Simulation summary

Si₂N₂O glass, reaction Si-O + H2O → Si-OH + H-O of one molecule with one Si-O bond, one bond chosen for a low TS, 1.63 Å long, coordination 3 O + 1 N at the attacked Si and 2 Si at the leaving O, angle at that O 122° / r2SCAN+rVV10 (remark: a learned potential made the glass; the attacked bond doesn't fully break) / calculated zone-centre energy gap of the cell at the reaction's saddle point 4.12 eV / calculated cell bandgap at the Γ point after the reaction 4.10 eV
amorphous SiO₂ (OH/Si = 1/6, modeled as Si₃₆O₇₅H₆), reaction Si-OH + H2O → Si-OH + H2O of one molecule with one Si-OH bond, one site selected for low TS energy, d(Si–O) = 1.61 Å, ∠Si–O–H = 120°, attacked Si with 4 O neighbors, leaving O with 1 H and 1 Si / PBE0-D3(BJ) on r2SCAN+rVV10 geometries (remark: the glass is a bond-switching model) / calculated gamma-point energy gap of the simulation cell before exposure to the molecule 8.18 eV / calculated band gap Eg of the simulation cell (Γ point, pre-reactive complex) 7.98 eV / calculated zone-centre energy gap of the cell at the reaction's saddle point 7.96 eV / calculated cell bandgap at the Γ point after the reaction 8.19 eV
amorphous SiBCN containing 8 atomic percent hydrogen (modeled as Si₂₈B₂₄N₅₄C₈H₁₀), reaction B-N + H2 → B-H + H-N of one molecule with one B-N bond, at one 1.4 Å bond picked as typical, with the attacked B bonded to 2 N and 1 C, and the leaving N to 1 H, 1 B and 1 Si at angles of 120° and 123° to the bond / r2SCAN+rVV10 (remark: the glass is a bond-switching model; this glass's gap and easiest reactions may be those of defects) / calculated gamma-point energy gap of the simulation cell before exposure to the molecule 2.67 eV / calculated band gap Eg of the simulation cell (Γ point, pre-reactive complex) 2.65 eV
Al₂SiO₅ glass, reaction Al-O + H2O → Al-OH + H-O of one molecule with one Al-O bond, one typical site: 1.87 Å bond, attacked Al with 5 O neighbors, leaving O with 4 Al neighbors, angles to the bond 84°, 123° and 138° / r2SCAN+rVV10 (remark: a learned potential made the glass; the highest of 2 saddles) / calculated zone-centre energy gap of the cell at the reaction's saddle point 4.57 eV
BPSG with an atomic ratio B:P:Si = 3:2:14 (modeled as Si₂₈B₆P₄O₇₅), reaction B-O + NH3 → B-NH2 + H-O of one molecule with one B-O bond, breaking one 1.36 Å bond picked to give a low-energy product, where the target B has 3 bonds to O and the outgoing O has 1 to B and 1 to Si, meeting at 149° / r2SCAN+rVV10 (remark: the glass is a bond-switching model) / calculated gamma-point energy gap of the simulation cell before exposure to the molecule 5.78 eV / calculated band gap Eg of the simulation cell (Γ point, pre-reactive complex) 5.57 eV / calculated zone-centre energy gap of the cell at the reaction's saddle point 5.52 eV / calculated cell bandgap at the Γ point after the reaction 5.72 eV
OSG (SiCOH) with one methyl group per Si atom (modeled as Si₂₂C₂₂O₃₃H₆₆), reaction Si-CH3 + HF → Si-F + CH4 of one molecule with one Si-CH3 bond, one bond chosen for a low TS, 1.85 Å long, coordination 2 O + 2 C at the attacked Si and 3 H + 1 Si at the leaving C, angles to the bond at that C 111°, 111°, 113° / PBE0-D3(BJ) on r2SCAN+rVV10 geometries (remark: the glass is a bond-switching model) / calculated gamma-point energy gap of the simulation cell before exposure to the molecule 7.66 eV / calculated band gap Eg of the simulation cell (Γ point, pre-reactive complex) 7.62 eV / calculated zone-centre energy gap of the cell at the reaction's saddle point 7.78 eV / calculated cell bandgap at the Γ point after the reaction 7.68 eV
Si₄O₅N₂ glass, reaction Si-O + HF → Si-F + H-O of one molecule with one Si-O bond, at one 1.65 Å bond in a bridge with Si–O–Si angle 91°, chosen for an energetically low product, nearest neighbours 2 O and 2 N for the attacked Si and 2 Si for the leaving O / PBE0-D3(BJ) on r2SCAN+rVV10 geometries (remark: a learned potential made the glass) / calculated gamma-point energy gap of the simulation cell before exposure to the molecule 6.07 eV / calculated band gap Eg of the simulation cell (Γ point, pre-reactive complex) 6.20 eV
amorphous SiOCN containing 11 atomic percent hydrogen (modeled as Si₄₀O₄₀N₁₈C₁₀H₁₄), reaction Si-N + HF → Si-F + H-N of one molecule with one Si-N bond, for cleavage of one typical 1.77 Å bond between the Si under attack (bound to 1 O, 2 N, 1 C) and the departing N (bound to 3 Si, at 107° and 122° to that bond) / PBE0-D3(BJ) on r2SCAN+rVV10 geometries (remark: the glass is a bond-switching model) / calculated gamma-point energy gap of the simulation cell before exposure to the molecule 6.46 eV
amorphous Ta2O5, reaction Ta-O + H2O → Ta-OH + H-O of one molecule with one Ta-O bond, at one 1.81 Å bond picked as typical, with the attacked Ta bonded to 5 O, and the leaving O to 2 Ta at an angle of 141° to the bond / r2SCAN+rVV10 (remark: a learned potential made the glass) / calculated gamma-point energy gap of the simulation cell before exposure to the molecule 3.70 eV / calculated band gap Eg of the simulation cell (Γ point, pre-reactive complex) 3.67 eV
Hf₂Si₂O₅N₂ glass, reaction Hf-N + H2O → Hf-OH + H-N of one molecule with one Hf-N bond, single representative bond, d(Hf–N) = 2.12 Å, attacked Hf bonded to 3 O + 2 N, leaving N to 1 Si + 2 Hf at 99° and 135° from the bond / PBE0-D3(BJ) on r2SCAN+rVV10 geometries (remark: a learned potential made the glass) / calculated gamma-point energy gap of the simulation cell before exposure to the molecule 4.96 eV / calculated band gap Eg of the simulation cell (Γ point, pre-reactive complex) 4.98 eV
hydrogenated amorphous silicon carbonitride (SiCN:H) with 39% H (modelled as Si36N22C28H54), reaction Si-H + HCl → Si-Cl + H2 of one molecule with one Si-H bond, at one 1.5 Å bond picked as typical, with the attacked Si bonded to 1 H, 1 N and 2 C, and the leaving H to 1 Si / r2SCAN+rVV10 (remark: the glass is a bond-switching model) / calculated gamma-point energy gap of the simulation cell before exposure to the molecule 3.94 eV / calculated band gap Eg of the simulation cell (Γ point, pre-reactive complex) 3.99 eV / calculated zone-centre energy gap of the cell at the reaction's saddle point 3.65 eV / calculated cell bandgap at the Γ point after the reaction 3.96 eV
Al₃O₃N glass, reaction Al-O + H2O → Al-OH + H-O of one molecule with one Al-O bond, single site selected for low ETS, d(Al–O) = 1.74 Å, attacked Al bonded to 3 O + 1 N, leaving O to 3 Al, ∠Al–O–Al = 117° and 126° from this bond / PBE0-D3(BJ) on r2SCAN+rVV10 geometries (remark: a learned potential made the glass; the attacked bond doesn't fully break) / calculated zone-centre energy gap of the cell at the reaction's saddle point 5.72 eV / calculated cell bandgap at the Γ point after the reaction 5.68 eV
amorphous silicon oxycarbide with 9% C and no H (modelled as Si42C10O64), reaction Si-C + NH3 → Si-NH2 + H-C of one molecule with one Si-C bond, at one 1.97 Å bond picked as typical, with the attacked Si bonded to 3 O and 1 C, and the leaving C to 4 Si at angles of 100°, 110° and 111° to the bond / PBE0-D3(BJ) on r2SCAN+rVV10 geometries (remark: the glass is a bond-switching model) / calculated gamma-point energy gap of the simulation cell before exposure to the molecule 6.84 eV / calculated band gap Eg of the simulation cell (Γ point, pre-reactive complex) 6.69 eV / calculated zone-centre energy gap of the cell at the reaction's saddle point 5.72 eV / calculated cell bandgap at the Γ point after the reaction 6.71 eV
densified amorphous SiO2, reaction Si-O + H2O → Si-OH + H-O of one molecule with one Si-O bond, at one 1.62 Å bond picked as typical, with the attacked Si bonded to 4 O, and the leaving O to 2 Si at an angle of 137° to the bond / PBE0-D3(BJ) on r2SCAN+rVV10 geometries (remark: the glass is a bond-switching model) / calculated gamma-point energy gap of the simulation cell before exposure to the molecule 8.19 eV / calculated band gap Eg of the simulation cell (Γ point, pre-reactive complex) 7.69 eV
amorphous La2Si2O7, reaction La-O + H2O → La-OH + H-O of one molecule with one La-O bond, at one 2.36 Å bond picked for a low product, with the attacked La bonded to 7 O, and the leaving O to 3 La at angles of 109° and 110° to the bond / PBE0-D3(BJ) on r2SCAN+rVV10 geometries (remark: a learned potential made the glass; the molecule falls apart with no barrier; the attacked bond doesn't fully break) / calculated cell bandgap at the Γ point after the reaction 6.82 eV
amorphous fluorinated silicon oxide (SiOF) with 7 at.% fluorine (simulation cell Si₃₆F₈O₆₈), reaction Si-O + HCl → Si-Cl + H-O of one molecule with one Si-O bond, a single typical 1.62 Å bond between the attacked Si (bound to 4 O) and the leaving O (bound to 2 Si, bond angle 142°) / r2SCAN+rVV10 (remark: the glass is a bond-switching model; the highest of 2 saddles) / calculated zone-centre energy gap of the cell at the reaction's saddle point 5.45 eV
Al₂O₃ glass, reaction Al-O + HBr → Al-Br + H-O of one molecule with one Al-O bond, attack on the Al of an AlO4 unit at one 1.77 Å bond chosen for a low saddle point, leaving O shared by 3 Al at 91° and 138° to that bond / PBE0-D3(BJ) on r2SCAN+rVV10 geometries (remark: a learned potential made the glass; the molecule falls apart with no barrier; the attacked bond doesn't fully break) / calculated cell bandgap at the Γ point after the reaction 6.04 eV
amorphous HfSiO4, reaction Hf-O + H2O → Hf-OH + H-O of one molecule with one Hf-O bond, at one 1.98 Å bond picked as typical, with the attacked Hf bonded to 6 O, and the leaving O to 1 Si and 1 Hf at an angle of 134° to the bond / PBE0-D3(BJ) on r2SCAN+rVV10 geometries (remark: a learned potential made the glass; the attacked bond doesn't fully break) / calculated zone-centre energy gap of the cell at the reaction's saddle point 6.52 eV / calculated cell bandgap at the Γ point after the reaction 6.56 eV
OSG (SiCOH) with a Si-CH₂-Si to Si-O-Si ratio of 1:3 (Si₃₂C₁₆O₄₈H₃₂ cell), reaction Si-C + HCl → Si-Cl + H-C of one molecule with one Si-C bond, one bond chosen for a low TS, 1.87 Å long, coordination 2 O + 2 C at the attacked Si and 2 H + 2 Si at the leaving C, angles to the bond at that C 108°, 108°, 120° / PBE0-D3(BJ) on r2SCAN+rVV10 geometries (remark: the glass is a bond-switching model) / calculated gamma-point energy gap of the simulation cell before exposure to the molecule 7.01 eV / calculated band gap Eg of the simulation cell (Γ point, pre-reactive complex) 7.07 eV / calculated zone-centre energy gap of the cell at the reaction's saddle point 5.37 eV / calculated cell bandgap at the Γ point after the reaction 7.12 eV
hydrogenated amorphous silicon carbon nitride (SiCN:H) with 21 at.% H (model composition Si₄₆N₃₂C₂₆H₂₈), reaction Si-H + NH3 → Si-NH2 + H2 of one molecule with one Si-H bond, at one 1.49 Å bond picked for a low product, with the attacked Si bonded to 1 H, 2 N and 1 C, and the leaving H to 1 Si / r2SCAN+rVV10 (remark: the glass is a bond-switching model; this glass's gap and easiest reactions may be those of defects) / calculated gamma-point energy gap of the simulation cell before exposure to the molecule 3.06 eV / calculated band gap Eg of the simulation cell (Γ point, pre-reactive complex) 3.08 eV / calculated zone-centre energy gap of the cell at the reaction's saddle point 3.07 eV / calculated cell bandgap at the Γ point after the reaction 3.05 eV
silicon-rich amorphous SiN:H containing 13 at.% hydrogen (modeled as Si₅₂N₅₆H₁₆), reaction Si-Si + HF → Si-F + H-Si of one molecule with one Si-Si bond, at one 2.56 Å bond picked for a low transition state, with the attacked Si bonded to 1 H, 2 N and 1 Si, and the leaving Si to 1 N and 3 Si at angles of 89°, 118° and 126° to the bond / PBE0-D3(BJ) on r2SCAN+rVV10 geometries (remark: the glass is a bond-switching model; the highest of 4 saddles; a higher saddle may lie on the way) / calculated zone-centre energy gap of the cell at the reaction's saddle point 4.00 eV
ZrSiO₄ glass, reaction Zr-O + H2O → Zr-OH + H-O of one molecule with one Zr-O bond, attack on the Zr of an ZrO5 unit at one 2.07 Å bond chosen for a low saddle point, leaving O shared by 3 Zr at 99° and 155° to that bond / PBE0-D3(BJ) on r2SCAN+rVV10 geometries (remark: a learned potential made the glass) / calculated gamma-point energy gap of the simulation cell before exposure to the molecule 6.17 eV / calculated band gap Eg of the simulation cell (Γ point, pre-reactive complex) 6.20 eV
borosilicate glass with four B to 15 Si (modelled as Si30B8O72), reaction Si-O + HF → Si-F + H-O of one molecule with one Si-O bond, at one 1.61 Å bond picked as typical, with the attacked Si bonded to 4 O, and the leaving O to 2 Si at an angle of 148° to the bond / PBE0-D3(BJ) on r2SCAN+rVV10 geometries (remark: the glass is a bond-switching model) / calculated gamma-point energy gap of the simulation cell before exposure to the molecule 8.24 eV / calculated band gap Eg of the simulation cell (Γ point, pre-reactive complex) 8.26 eV / calculated zone-centre energy gap of the cell at the reaction's saddle point 8.20 eV / calculated cell bandgap at the Γ point after the reaction 8.22 eV
Ga₂O₃ glass, reaction Ga-O + H2O → Ga-OH + H-O of one molecule with one Ga-O bond, attack on the Ga of an GaO5 unit at one 1.89 Å bond chosen for a low saddle point, leaving O shared by 3 Ga at 103° and 118° to that bond / PBE0-D3(BJ) on r2SCAN+rVV10 geometries (remark: a learned potential made the glass) / calculated gamma-point energy gap of the simulation cell before exposure to the molecule 4.58 eV / calculated band gap Eg of the simulation cell (Γ point, pre-reactive complex) 4.59 eV / calculated zone-centre energy gap of the cell at the reaction's saddle point 4.62 eV / calculated cell bandgap at the Γ point after the reaction 4.63 eV
phosphosilicate glass with one P to eight Si (modelled as Si32P4O74), reaction P=O + HF → P(F)-OH of one molecule with one P=O bond, at one 1.45 Å bond picked for a low transition state, with the attacked P bonded to 4 O, and the double bond's O to 1 P / PBE0-D3(BJ) on r2SCAN+rVV10 geometries (remark: the glass is a bond-switching model) / calculated gamma-point energy gap of the simulation cell before exposure to the molecule 7.79 eV / calculated band gap Eg of the simulation cell (Γ point, pre-reactive complex) 7.98 eV / calculated cell bandgap at the Γ point after the reaction 8.04 eV
Si₃N₄ glass, reaction Si-N + HCl → Si-Cl + H-N of one molecule with one Si-N bond, breaking one 1.66 Å bond picked to give a low-energy product, where the target Si has 4 bonds to N and the outgoing N has 3 to Si, the breaking one meeting the others at 113° and 121° / PBE0-D3(BJ) on r2SCAN+rVV10 geometries (remark: a learned potential made the glass) / calculated gamma-point energy gap of the simulation cell before exposure to the molecule 5.17 eV
amorphous SiN:H network in which H makes up 20% of the atoms (Si₄₄N₆₂H₂₆ cell), reaction Si-N + H2O → Si-OH + H-N of one molecule with one Si-N bond, one bond chosen as representative, 1.76 Å long, coordination 4 N at the attacked Si and 3 Si at the leaving N, angles to the bond at that N 120° and 122° / PBE0-D3(BJ) on r2SCAN+rVV10 geometries (remark: the glass is a bond-switching model) / calculated gamma-point energy gap of the simulation cell before exposure to the molecule 6.19 eV / calculated band gap Eg of the simulation cell (Γ point, pre-reactive complex) 6.17 eV
Zr₂Al₂O₇ glass, reaction Zr-O + HF → Zr-F + H-O of one molecule with one Zr-O bond, one reaction site selected for a low transition state, bond length 2.12 Å, 6 O on the attacked Zr, 2 Al and 1 Zr on the leaving O, angles to that bond at O of 108° and 130° / r2SCAN+rVV10 (remark: a learned potential made the glass) / calculated gamma-point energy gap of the simulation cell before exposure to the molecule 4.29 eV
amorphous GeO2, reaction Ge-O + H2O → Ge-OH + H-O of one molecule with one Ge-O bond, at one 1.75 Å bond picked for a low transition state, with the attacked Ge bonded to 4 O, and the leaving O to 2 Ge at an angle of 126° to the bond / PBE0-D3(BJ) on r2SCAN+rVV10 geometries (remark: a learned potential made the glass) / calculated gamma-point energy gap of the simulation cell before exposure to the molecule 6.01 eV / calculated band gap Eg of the simulation cell (Γ point, pre-reactive complex) 5.72 eV / calculated zone-centre energy gap of the cell at the reaction's saddle point 5.97 eV / calculated cell bandgap at the Γ point after the reaction 5.81 eV
CaMgSi₂O₆ glass, reaction Ca-O + H2O → Ca-OH + H-O of one molecule with one Ca-O bond, single representative site, r(Ca–O) = 2.27 Å, 6 O on the attacked Ca, 1 Si + 2 Ca on the leaving O, angles to the bond 117°/135° / PBE0-D3(BJ) on r2SCAN+rVV10 geometries (remark: a learned potential made the glass) / calculated gamma-point energy gap of the simulation cell before exposure to the molecule 6.39 eV / calculated band gap Eg of the simulation cell (Γ point, pre-reactive complex) 6.49 eV
MgSiO₃ glass, reaction Si-O + HF → Si-F + H-O of one molecule with one Si-O bond, for cleavage of one 1.62 Å bond chosen for its low final-state energy, with attack on Si bound to 4 O and the leaving O bridging 1 Si and 2 Mg at 91° and 170° to the cleaved bond / r2SCAN+rVV10 (remark: a learned potential made the glass) / calculated gamma-point energy gap of the simulation cell before exposure to the molecule 4.24 eV
amorphous SiOₓ with x = 1.5 (modelled as Si44O66), reaction Si-Si + HF → Si-F + H-Si of one molecule with one Si-Si bond, at one 2.34 Å bond picked as typical, with the attacked Si bonded to 2 O and 2 Si, and the leaving Si to 4 Si at angles of 96°, 97° and 104° to the bond / PBE0-D3(BJ) on r2SCAN+rVV10 geometries (remark: the glass is a bond-switching model) / calculated gamma-point energy gap of the simulation cell before exposure to the molecule 5.01 eV / calculated band gap Eg of the simulation cell (Γ point, pre-reactive complex) 4.95 eV / calculated zone-centre energy gap of the cell at the reaction's saddle point 4.15 eV / calculated cell bandgap at the Γ point after the reaction 5.02 eV